[DFT-PBEsol] Pt3Mn in Pm-3m, on the lattice of MnNi3: magnetic moment = 0.90 μB/atom [experiment: unstrained Pt3Mn (Cu3Au type, Pm-3m): saturation moment per atom = 1.03 μB (77 K)]